* MAX-phase GaZr2C, dilute Nb dopant: r²SCAN solution energy of Nb -0.61 eV, Nb dissolution enthalpy under solute-saturated conditions -0.15 eV, volume change per Nb solute atom -4.8 Å³
* trigonal V6C5, dilute Nb dopant: r²SCAN solution energy of Nb -0.86 eV, Nb dissolution enthalpy under solute-saturated conditions 0.42 eV, volume change per Nb solute atom 4.5 Å³
* W8Cr [I4/mmm], dilute Nb solute: r²SCAN solution energy of Nb -0.70 eV, Nb dissolution enthalpy under solute-saturated conditions -0.40 eV, volume change per Nb solute atom 5.7 Å³
* Ti5Si4 [P41212], dilute Nb solute: r²SCAN solution energy of Nb -1.08 eV, Nb dissolution enthalpy under solute-saturated conditions -0.05 eV, volume change per Nb solute atom -0.3 Å³
* FeMn3Si4 [R3], dilute Nb dopant: r²SCAN solution energy of Nb 0.31 eV, Nb dissolution enthalpy under solute-saturated conditions 1.71 eV, volume change per Nb solute atom 12.8 Å³